DFT results

compound & symmetry & system & experiment & method & theoretical band gap E$_{g}$ [eV] \\
\hline
AgGa2AsS2 & I-4m2 & - & - & HSE & 1.20 \\
BaMg$_{4}$Sn$_{2}$Si & P4/mmm, tetragonal & with the lattice vectors of BaMg$_{4}$Ge$_{2}$Si & - & HSE & 0.00 \\
RbKAuAs & Ama2, orthorhombic & at 3 GPa & - & BLYP & 1.03 \\
ordered GaP$_{0.75}$Sb$_{0.25}$ & Amm2, orthorhombic & - & - & MN15 & 2.41 \\
ZrZnGa & F$\bar{4}$3m, cubic & with the lattice vectors of ZrCuGa & - & HSE & 0.00 \\
Cu$_{2}$SiS$_{3}$ & Imm2, orthorhombic & - & Cu2SiS3 (phase not stated): band gap = 2.56 eV & OFR2 & 0.25 \\
WSTe & Pm, monoclinic & - & - & DD-RSH-CAM & 1.42 \\
ordered Rb$_{0.5}$K$_{0.5}$LiS & P4mm, tetragonal & - & - & GAM & 2.85 \\